Calculated properties

- alpha-Al2O3 in R-3c, interstitial Cu, charge 0, spin 1/2, about C1 symmetry, nucleus: O with 4 Al at 1.87 to 2.00 Å, 1.89 Å from the atom with the most spin: HSE06 (remark: this charge is never the stable one) principal component of A(¹⁷O) with the smallest absolute value -28.3 MHz, ¹⁷O A-tensor eigenvalue of intermediate magnitude -28.4 MHz, ¹⁷O HFC principal value A$_{ii}$ (greatest in magnitude) -35.3 MHz, A$_{iso}$^core(¹⁷O) 1.08 MHz
- α-quartz SiO$_{2}$, phosphorus at the silicon position adjacent to interstitial oxygen, charge 0, spin 1/2, about C2 symmetry, nucleus: O with 1 Si at 1.61 Å and 1 P at 1.65 Å, 2.14 Å from the atom with the most spin, mean of 2 alike: HSE06 principal component of A(¹⁷O) with the smallest absolute value 1.85 MHz, ¹⁷O A-tensor eigenvalue of intermediate magnitude 1.93 MHz, ¹⁷O HFC principal value A$_{ii}$ (greatest in magnitude) -63.0 MHz, A$_{iso}$^core(¹⁷O) 17.5 MHz